DFT results

When tetragonal Ba₃SiO₅(110) covered by hexagonal Zr₂InN(0001) is calculated with r2SCAN+rVV10 with HSE06 band edges (remark: this method failed a lab check: a barrier's change between two metals on one substrate), the electron barrier is 0.932 eV and the hole barrier is 4.01 eV.